First-principles data

r2SCAN meta-GGA run on TiAuSi (space group Pnma) finished: partial DOS of Ti 3d states at EF per eV and Ti atom = 1.43, partial DOS of Au 5d states at EF per eV and Au atom = 0.12, partial DOS of Si 3p states at EF per eV and Si atom = 0.11